- (10-10) TaFeB surface [P-62m], Fe termination above B: r2SCAN vacuum work function 4.38 eV
- (001) Pt3Ga surface [I4/mcm], 2 Pt termination above PtGa: r2SCAN vacuum work function 5.28 eV